LiRhTl2 intermetallic [#123] | DFT-r2SCAN (remark: the magnetic order is undecided) | net magnetic moment μ 0.1 μB/atom